First-principles data

We ran DFT-LDA on Au3Pt4 [R3m] (+2% uniaxial strain along [0001]) and found that its density of states within about 0.2 eV of the Fermi energy is 0.893 states/eV per atom and its axial stress under uniaxial loading (tensile positive) is 3.587 GPa.

When Bi2Zn3 [Pn-3m] (at 6 GPa) is calculated with r2SCAN meta-GGA (remark: doubtful), the density of states within about 0.2 eV of the Fermi energy is 0.216 states/eV per atom.